{"compound": "hexagonal GaZnTi", "space_group": "P-6m2", "method": "HSE06 hybrid DFT", "formation energy [eV/atom]": -0.35}
{"compound": "monoclinic AlIn3Sb3As", "space_group": "Cm", "method": "HSE06 hybrid DFT", "formation energy [eV/atom]": -0.27}
{"compound": "orthorhombic La2InGe3Al4", "space_group": "Amm2", "method": "DFT-LDA", "formation energy [eV/atom]": -0.38}
{"compound": "cubic Li4PdY", "space_group": "F-43m", "method": "HSE06 hybrid DFT", "formation energy [eV/atom]": -0.12}